1. gaseous Nb(SH)4, name: tetrakis(sulfanyl)niobium: PBE0-D3(BJ)//ωB97X-D3(BJ) (remark: not checked against measurements) IP_vert 7.79 eV, adiabatic ionization energy 7.34 eV, EA_v 1.49 eV
2. gaseous B(vinyl), name: vinylboron: r2SCAN-D4//ωB97X-D3(BJ) (remark: not checked against measurements) IP_vert 8.22 eV, adiabatic ionization energy 8.10 eV, EA_v 0.59 eV, adiabatic electron affinity (AEA) 0.96 eV, anion VDE 1.11 eV
3. gaseous Ti(vinyl)Cl3, name: trichloro(vinyl)titanium: ωB97M-V//ωB97X-D3(BJ) (remark: not checked against measurements) IP_vert 10.55 eV, EA_v 2.06 eV, adiabatic electron affinity (AEA) 2.60 eV, anion VDE 3.01 eV
4. gaseous WF6(SMe2), name: (dimethyl sulfide)hexafluorotungsten: B2GP-PLYP-D3(BJ)//ωB97X-D3(BJ) (remark: not checked against measurements) IP_vert 10.49 eV, IE_ad (cation made up of loosely associated fragments) 8.45 eV, EA_v 1.68 eV, adiabatic electron affinity (AEA) with the anion as a loose complex of fragments 3.12 eV
5. gaseous AsH(vinyl), name: hydrido(vinyl)arsenic: B2GP-PLYP-D3(BJ)//ωB97X-D3(BJ) (remark: not checked against measurements) IP_vert 8.07 eV, adiabatic ionization energy 8.04 eV, EA_v 1.13 eV, adiabatic electron affinity (AEA) 1.22 eV, anion VDE 1.23 eV
6. gaseous La(iPrCp)2, name: bis(isopropylcyclopentadienyl)lanthanum: r2SCAN-D4//ωB97X-D3(BJ) (remark: not checked against measurements) IP_vert 4.51 eV, adiabatic ionisation energy to the rearranged cation 4.22 eV
7. gaseous La(OMe)2, name: dimethoxolanthanum: ωB97M-V//ωB97X-D3(BJ) (remark: not checked against measurements) IP_vert 4.88 eV, adiabatic ionization energy 4.71 eV, EA_v 0.62 eV, adiabatic electron affinity (AEA) 0.63 eV, anion VDE 0.69 eV
8. gaseous Nb(SH)3, name: tris(sulfanyl)niobium: ωB97M-V//ωB97X-D3(BJ) (remark: not checked against measurements; the neutral has a lower form) IP_vert 7.87 eV, adiabatic ionization energy 7.45 eV, EA_v 1.31 eV, AEA (anion rearranges) 3.12 eV
9. gaseous SiH2(NsBu2), name: (di-sec-butylamido)dihydridosilicon: r2SCAN-D4//ωB97X-D3(BJ) (remark: not checked against measurements) IP_vert 6.66 eV, adiabatic ionization energy 6.04 eV, EA_v 0.23 eV, adiabatic electron affinity (AEA) 1.04 eV, anion VDE 1.77 eV
10. gaseous HfMe(NMe2)2, name: bis(dimethylamido)(methyl)hafnium: B2GP-PLYP-D3(BJ)//ωB97X-D3(BJ) (remark: not checked against measurements) IP_vert 5.71 eV, adiabatic ionization energy 5.50 eV, EA_v 0.24 eV, adiabatic electron affinity (AEA) 0.25 eV, anion VDE 0.34 eV
11. gaseous SbCl2(SH), name: dichloro(sulfanyl)antimony: PBE0-D3(BJ)//ωB97X-D3(BJ) (remark: not checked against measurements) IP_vert 9.94 eV, adiabatic ionization energy 9.47 eV, EA_v 0.47 eV, adiabatic electron affinity (AEA) 1.91 eV, anion VDE 3.19 eV
12. gaseous SiCl(NHMe), name: chloro(methylamido)silicon: PBE0-D3(BJ)//ωB97X-D3(BJ) (remark: not checked against measurements) IP_vert 9.18 eV, adiabatic ionization energy 8.62 eV, adiabatic electron affinity (AEA) 0.28 eV, anion VDE 1.24 eV
13. gaseous GaH3(PH3), name: trihydrido(phosphine)gallium: CCSD(T)//ωB97X-D3(BJ) (remark: not checked against measurements) IP_vert 10.28 eV, IE_ad (cation made up of loosely associated fragments) 8.22 eV, AEA (anion rearranges) 0.05 eV, vertical photodetachment energy of the anion in its rearranged form 2.24 eV
14. gaseous GeHCl, name: chlorogermylene: B2GP-PLYP-D3(BJ)//ωB97X-D3(BJ) IP_vert 9.58 eV
15. gaseous ZnEtPh, name: ethyl(phenyl)zinc: r2SCAN-D4//ωB97X-D3(BJ) (remark: not checked against measurements) IP_vert 8.38 eV, adiabatic ionization energy 8.04 eV
16. gaseous LiBr, name: lithium bromide: ωB97M-V//ωB97X-D3(BJ) (remark: not checked against measurements) IP_vert 9.19 eV, adiabatic ionization energy 8.94 eV, EA_v 0.45 eV, adiabatic electron affinity (AEA) 0.50 eV, anion VDE 0.53 eV
17. gaseous nBuSH, name: 1-butanethiol: B2GP-PLYP-D3(BJ)//ωB97X-D3(BJ) IP_vert 9.06 eV, adiabatic ionization energy 8.92 eV
18. gaseous AgS, name: silver monosulfide: ωB97M-V//ωB97X-D3(BJ) (remark: not checked against measurements) IP_vert 8.39 eV, adiabatic ionization energy 8.34 eV, EA_v 1.79 eV, adiabatic electron affinity (AEA) 1.79 eV, anion VDE 1.81 eV
19. gaseous AlF2, name: aluminium difluoride: CCSD(T)//ωB97X-D3(BJ) (remark: not checked against measurements) IP_vert 9.50 eV, EA_v 1.74 eV, adiabatic electron affinity (AEA) 2.00 eV, anion VDE 2.31 eV
20. gaseous SiCl2(AsH3), name: (arsine)dichlorosilicon: ωB97M-V//ωB97X-D3(BJ) (remark: not checked against measurements) IP_vert 8.69 eV, adiabatic ionization energy 8.00 eV, adiabatic electron affinity (AEA) with the anion as a loose complex of fragments 1.10 eV, VDE of the anionic complex of weakly interacting fragments 1.42 eV
21. gaseous NbBr3, name: niobium tribromide: PBE0-D3(BJ)//ωB97X-D3(BJ) (remark: not checked against measurements) IP_vert 7.94 eV, adiabatic ionization energy 7.75 eV, EA_v 2.04 eV, adiabatic electron affinity (AEA) 2.29 eV, anion VDE 2.54 eV
22. gaseous CH2F2, name: difluoromethane: r2SCAN-D4//ωB97X-D3(BJ) (remark: this method's mean absolute error is over its lab check's limit) IP_vert 12.66 eV
23. gaseous InMe2(dmp), name: (3-dimethylaminopropyl)dimethylindium (DADI): r2SCAN-D4//ωB97X-D3(BJ) (remark: not checked against measurements) IP_vert 7.66 eV, adiabatic ionization energy 6.77 eV
24. gaseous RuCp(SiH3)(CO), name: carbonyl(cyclopentadienyl)(silyl)ruthenium: B2GP-PLYP-D3(BJ)//ωB97X-D3(BJ) (remark: not checked against measurements) IP_vert 8.19 eV, adiabatic ionization energy 7.38 eV, EA_v 0.49 eV, AEA (anion rearranges) 1.20 eV, vertical photodetachment energy of the anion in its rearranged form 2.33 eV